DFT results

Crystal  Symmetry  Theory  Calculated band gap [eV]
MgCdSi2As4  No. 82  r2SCAN+rVV10  1.53